{"formula": "PaOCl", "sg": "C2/m", "xc": "HSE06", "computed energy gap [eV]": 1.2}
{"formula": "Na2YbMoO4(PO4)", "sg": "Ibca", "xc": "r²SCAN", "effective density of states in the valence band at 300 K [cm⁻³]": 1.5e+21, "energy separation to the next valence band of the same spin [eV]": 0.00, "energy spacing ΔE between the α- and β-spin valence-band tops [eV]": 0.35}
{"formula": "CsRaSiO3(OH)", "sg": "P2_1", "xc": "r²SCAN", "V/N [Å³/atom]": 17}
{"formula": "Cr3CoB3", "sg": "Cmcm", "xc": "r²SCAN", "average Bader volume of Cr [Å3]": 8.9, "average Bader volume of Co [Å3]": 10.2, "average Bader volume of B [Å3]": 8.0}
{"formula": "CaCo2O4", "sg": "I4_1/a", "xc": "r2SCAN+U", "Co 3d PDOS per atom integrated over occupied states": 7.0, "centroid of the occupied Co 3d PDOS (E_VBM = 0) [eV]": -3.37, "O 2p PDOS per atom integrated over occupied states": 5.1, "centroid of the occupied O 2p PDOS (E_VBM = 0) [eV]": -2.62}
{"formula": "SiI3", "sg": "R-3", "xc": "r2SCAN+rVV10", "C15 [GPa]": 0.5}
{"formula": "TiV5", "sg": "P-1", "xc": "r²SCAN", "enthalpy of formation [eV atom⁻¹]": 0.0}
{"formula": "Hf5TiZn4", "sg": "P4/mmm", "xc": "r²SCAN", "Hf 5d PDOS per atom integrated over occupied states": 3.5, "mean energy of the filled hafnium 5d states measured from the Fermi level [eV]": -1.78, "Ti 3d PDOS per atom integrated over occupied states": 2.9, "mean energy of the filled titanium 3d states measured from the Fermi level [eV]": -1.04, "Zn 3d PDOS per atom integrated over occupied states": 9.9, "mean energy of the filled zinc 3d states measured from the Fermi level [eV]": -7.33}
{"formula": "BiVO4 (bismuth vanadium tetraoxide)", "sg": "C2/c", "xc": "r²SCAN", "density of states effective mass for electrons [mₑ]": 6.3, "effective DOS Nc (T = 300 K) [cm⁻³]": 3.9e+20, "energy difference between the first and second conduction bands [eV]": 0.07, "effective hole mass [mₑ]": 1.5, "hole density-of-states effective mass [mₑ]": 2.3, "effective density of states in the valence band at 300 K [cm⁻³]": 8.8e+19}
{"formula": "Hf3ZrN4", "sg": "P6_3/mmc", "xc": "r²SCAN", "zz component of the Zr electric-field-gradient tensor in its principal axis system [×10²¹ V/m²]": 1.65, "asymmetry parameter of the electric field gradient at Zr": 0.00, "size of the Zr NMR quadrupolar coupling CQ [MHz]": 7.03, "position of the highest-frequency peak in the zirconium NQR spectrum [MHz]": 2.11}
{"formula": "K2CuVTe4", "sg": "Fddd", "xc": "r2SCAN+rVV10", "size of the Cu NMR quadrupolar coupling CQ [MHz]": 4.37, "position of the highest-frequency peak in the copper NQR spectrum [MHz]": 2.26, "zz component of the V electric-field-gradient tensor in its principal axis system [×10²¹ V/m²]": 0.90, "asymmetry parameter of the electric field gradient at V": 0.50, "size of the V NMR quadrupolar coupling CQ [MHz]": 1.13, "position of the highest-frequency peak in the vanadium NQR spectrum [MHz]": 0.237}
{"formula": "C30H18F12N6P2RhS6", "sg": "C2/m", "xc": "r2SCAN+rVV10", "enthalpy of formation [eV atom⁻¹]": -0.5}